First-principles data

formula  space group  method  ionization potential [eV]
W2Tl2O7(010) slab  P2_1/c  r2SCAN+U+rVV10  5.91